Within r2SCAN+rVV10, a freestanding (-111)-oriented monoclinic Hf0.5Zr0.5O2 (P21/c) thin film with a thickness of 6 cation layers (Hf and Zr in alternate planes, bare, doped with 1 N for O and 1 F for O per 44 Å² cell, dopants in the middle layers) (remark: not checked against measurements) is found to have a mean cation-only coordination number of F of 3, an average F bond length of 2.200 Å, an average Bader charge on the fluorine atoms of -0.80 e, a mean cation-only coordination number of N of 4, an average N bond length of 2.110 Å and an average Bader charge on the nitrogen atoms of -1.68 e.